When hexagonal Zn4InAlO7 (P63/mmc) (ε_[1-100] = -2.4%, uniaxial) is calculated with PBEsol, the electron effective mass is 0.23 m_e.
When monoclinic K3BAs2 (C2/c) is calculated with WC, the electron effective mass is 0.48 m_e.
When trigonal Hg3Mg5S7Se (P3m1) (under biaxial strain of +1% in the (0001) plane) is calculated with LDA, the electron effective mass is 0.13 m_e.
We ran HSE06+D3(BJ) on orthorhombic C4H12Pb (Pnma) and found that its electron effective mass is 0.57 m_e.
We ran r2SCAN on orthorhombic Mg2Cd2SSe2Te (Amm2) and found that its electron effective mass is 0.18 m_e.
We ran PBEsol on orthorhombic ordered Mg0.75Cd0.25F2 (Cmmm) (under biaxial strain of +3% in the (100) plane) and found that its electron effective mass is 0.56 m_e.
When monoclinic Ta2SnO6 (C2/m) (under biaxial strain of -0.8% in the (001) plane) is calculated with PBEsol, the electron effective mass is 0.90 m_e.
When monoclinic Cd5Hg3S7Te (Cm) is calculated with PBEsol (remark: doubtful: the gap is so narrow that the bands may be inverted), the electron effective mass is 0.04 m_e.
When trigonal Yb2O2S (P-3m1) (pressurized to 3 GPa) is calculated with r2SCAN, the electron effective mass is 0.65 m_e.
We ran r2SCAN on triclinic Cu2AlGaSSe3 (P1) and found that its electron effective mass is 0.15 m_e.
When orthorhombic KAg2AsO4 (I222) is calculated with r2SCAN, the electron effective mass is 0.35 m_e.
We ran PBEsol on cubic NaAg2AlF6 (Fm-3m) and found that its electron effective mass is 0.45 m_e.
When stannite-type CuMn2InSe4 (I-42m) is calculated with r2SCAN, the electron effective mass is 0.23 m_e.
We ran r2SCAN+D3(BJ) on triclinic C22H18O2 (P-1) (pressurized to 2 GPa) (remark: doubtful) and found that its electron effective mass is 5.14 m_e.
When orthorhombic SnO (Pmn21) (shear strain of +2.25% between the [100] and [001] directions) is calculated with HSE06+D3(BJ), the electron effective mass is 0.34 m_e.
When ilmenite-type ZnSiO3 (R-3) (under biaxial strain of -1% in the (10-10) plane) is calculated with SG4, the electron effective mass is 0.35 m_e.
When monoclinic C18H8S4 (P21/c) is calculated with HSE06+D3, the electron effective mass is 2.06 m_e.
When tetragonal CdB2O4 (I4/m) (ε_[001] = -1.2%, uniaxial) is calculated with HSE06, the electron effective mass is 0.62 m_e.
When trigonal Mg3Cd3Se4Te2 (P3m1) is calculated with PBEsol, the electron effective mass is 0.11 m_e.
When C2H9N5S7 (P-1) is calculated with HSE06+D3(BJ), the electron effective mass is 2.85 m_e.
When monoclinic Sn2Ge2SeTe3 (Pm) is calculated with EV93, the electron effective mass is 0.21 m_e.
We ran r2SCAN+rVV10 on rhombohedral CdMg3Se2Te2 (R3m) and found that its electron effective mass is 0.18 m_e.
We ran PBEsol on BaSrGeAs2 (P21) and found that its electron effective mass is 0.45 m_e.
When tetragonal Ta4Ir5P5 (I-4) is calculated with HSE06 (remark: doubtful), the electron effective mass is 0.44 m_e.
We ran r2SCAN+D3(BJ) on B5PAs3Sb (R3m) (+1% biaxial strain in the (0001) plane, other dimensions held) and found that its electron effective mass is 0.32 m_e.
We ran optPBE-vdW on La2Si2O7 (Fd-3m) and found that its electron effective mass is 0.36 m_e.
When ZnS (P3m1) (-2.4% biaxial strain in the (11-20) plane, other dimensions held) is calculated with PBEsol, the electron effective mass is 0.18 m_e. When unstrained ZnS (phase not stated) is measured, the electron mass is 0.28 m_e (300 K).
We ran SOGGA on monoclinic SiO2 (C2/m) and found that its electron effective mass is 0.43 m_e. Measurements on SiO2 (amorphous) find an electron mass of 0.5 m_e (film, tunnelling effective mass, thermally grown thin oxide, Fowler-Nordheim tunnelling).
We ran PBEsol on BaScCuSe3 (Cmcm) and found that its electron effective mass is 0.68 m_e.
When r-BN is calculated with SCAN, the electron effective mass is 0.49 m_e.
When rhombohedral CaTlInPbCl6 (R3) is calculated with TASK (remark: doubtful), the electron effective mass is 1.98 m_e.
We ran r2SCAN on rhombohedral SrPbF6 (R-3) and found that its electron effective mass is 0.72 m_e.